Compound & Symmetry & System & Functional & Result & experiment \\
\hline
CuAu2Si & No. 44 & - & r²SCAN & reflectivity at 450 nm 60 %; reflectivity at 550 nm 62 %; reflectivity at 633 nm 62 %; reflectivity at 650 nm 63 % & - \\
SnRh2Tl2S6 & No. 162 & - & r²SCAN & Bader volume averaged over Tl sites 30.9 Å^3; Bader volume averaged over Rh sites 14.0 Å^3; Bader volume averaged over Sn sites 15.1 Å^3; Bader volume averaged over S sites 24.2 Å^3 & - \\
Sn2SiSe4 & No. 8 & - & r2SCAN+rVV10 shifted to the HSE06 gap & calculated blueshift of the absorption onset from the bandgap 0.60 eV; direct absorption onset at α = 10 μm⁻¹ 1.91 eV; maximum theoretical PV efficiency for a 0.5-micrometer-thick absorber (direct absorption only) 16.0 % & - \\
InZn2Th2 & No. 65 & - & r²SCAN & DOS(EF) 0.65 per eV per atom & - \\
AlPtCoTi & No. 216 & - & r²SCAN & free-carrier plasma frequency 1.71 eV; Fermi-surface rms average of vF 2.90 ×10⁵ m/s; λ × ρ0 49.9 ×10⁻¹⁶ Ω m²; transport spin polarization Pt 100 % & - \\
Ga3RuZr3Ge2 & No. 189 & - & r²SCAN & Ga 4p orbital occupancy per atom 2.2; EF-referenced center of mass of the occupied Ga 4p partial DOS -4.23 eV; Ge 4s orbital occupancy per atom 1.2; EF-referenced center of mass of the occupied Ge 4s partial DOS -9.86 eV; Ge 4p orbital occupancy per atom 2.9; EF-referenced center of mass of the occupied Ge 4p partial DOS -3.98 eV & - \\
Ba4GaNb3O12 & Im-3m & - & r²SCAN & μ_0M_s 0.086 T; P(EF) 90 % & - \\
CuBa4Sb3O12 & No. 229 & - & r²SCAN & reflectivity at 450 nm 15 %; reflectivity at 550 nm 13 %; reflectivity at 633 nm 10 %; reflectivity at 650 nm 11 % & - \\
Ga2Sr3As4 & No. 15 & - & r2SCAN+rVV10 & shear modulus 29.1 GPa; modulus of elasticity 73.0 GPa; Poisson's ratio ν 0.25; ρ 4.86 g/cc; modulus of hydrostatic compression 49.1 GPa; elastic anisotropy (universal index) 0.48 & density = 4.847 g/cm³ (single crystal, 200 K, calculated from X-ray cell) \\
ZrSiSe & No. 129 & - & r²SCAN & real permittivity ε′ at 633 nm 11; absorptive part ε2 of the complex permittivity for 633 nm light 11 & - \\
RbTl2Np3O12 & R-3m & - & r²SCAN & in-plane (ab) hole effective mass 1.8 m_e; hole eff. mass (c direction) 1.6 m_e & - \\
Sn3PtLa & No. 11 & 119Sn Mössbauer spectrum & r²SCAN & mean IS (vs. CaSnO3 or SnO2) 2.12 mm/s & - \\